DFT results

orthorhombic Zn2AsN3 (Cmc21, No. 36) by r²SCAN+rVV10 => net spin moment 0.0 μB per atom
triclinic Y16Mo15O48Te (P-1, No. 2) by DFT-HSE06 (remark: the magnetic order is undecided) => net spin moment 0.0 μB per atom
cubic Cs2HgTe (Fm-3m, No. 225) by DFT-r2SCAN => net spin moment 0.0 μB per atom
orthorhombic CdSnAsP (I212121, No. 24) by HSE06+D3 => net spin moment 0.0 μB per atom
monoclinic Rh7Bi4S4 (C2/m, No. 12) by DFT-r2SCAN => net spin moment 0.0 μB per atom
rhombohedral HgCd4S5 (R3m, No. 160) by HSE06+D3 => net spin moment 0.0 μB per atom
rhombohedral Ca3PbFe12Ti16O48 (R3, No. 146) by r²SCAN+U => net spin moment 0.6 μB per atom
orthorhombic InS (Pnnm, No. 58) by vdW-DF3-opt2 => net spin moment 0.0 μB per atom
triclinic Cu7InCr8O32 (P-1, No. 2) by r²SCAN+U (remark: the magnetic order is undecided) => net spin moment 0.1 μB per atom
orthorhombic CuMnGaS3 (C2221, No. 20) by r²SCAN+rVV10 => net spin moment 0.0 μB per atom
cubic Nd4CuTe3 (Pm-3m, No. 221) by DFT-r2SCAN (remark: 4f moments left out; the magnetic order is undecided) => net spin moment 0.1 μB per atom
cubic SrTiO3 by r²SCAN+U+rVV10 => net spin moment 0.0 μB per atom
tetragonal Cd2AuAlSe4 (I-42m, No. 121) by r²SCAN+rVV10 => net spin moment 0.0 μB per atom
tetragonal Cu4ZrS4 (I-42m, No. 121) by r²SCAN+rVV10 => net spin moment 0.0 μB per atom
orthorhombic Sc2Ti3Ge4 (Pnma, No. 62) by DFT-r2SCAN => net spin moment 0.2 μB per atom
monoclinic CaInO2Cl (C2/m, No. 12) by r²SCAN+rVV10 => net spin moment 0.0 μB per atom
Ba3Zn2Sb4 (C2/m) by DFT-r2SCAN => net spin moment 0.0 μB per atom
thortveitite-type Mg2As2O7 (C2/m) by r²SCAN+rVV10 => net spin moment 0.0 μB per atom
monoclinic Ba2CuAlF9 (P21, No. 4) by r²SCAN+U (remark: the magnetic order is undecided) => net spin moment 0.1 μB per atom
CaSc35Sb18P18 (P3m1) by DFT-r2SCAN => net spin moment 0.0 μB per atom
tetragonal Cu2AlBO4 (I-4, No. 82) by DFT-r2SCAN => net spin moment 0.0 μB per atom
monoclinic ScHf4NbSi4 (Pm, No. 6) by DFT-r2SCAN => net spin moment 0.0 μB per atom
monoclinic Sc4ZrN5 (C2/m, No. 12) by DFT-r2SCAN => net spin moment 0.0 μB per atom
tetragonal Au2GaBO4 (I-4, No. 82) by DFT-r2SCAN => net spin moment 0.0 μB per atom
V15FeC8 (Cm) by DFT-r2SCAN => net spin moment 0.1 μB per atom
orthorhombic Ga2GeO5 (Cmcm, No. 63) by DFT-HSE06 => net spin moment 0.0 μB per atom
NbPd2Te3 (P21/m) by optB86b-vdW => net spin moment 0.0 μB per atom
KPrSe2 (R-3m) by r²SCAN+rVV10 (remark: 4f moments left out) => net spin moment 0.0 μB per atom
ScRh3 (Pm-3m) by DFT-r2SCAN => net spin moment 0.0 μB per atom
ZnVO(PO4) (C2/c) by r²SCAN+U => net spin moment 0.0 μB per atom
LaVO4 (P21/c) by r²SCAN+rVV10 => net spin moment 0.0 μB per atom
tetragonal AlTaO4 (I41md, No. 109) by DFT-r2SCAN => net spin moment 0.0 μB per atom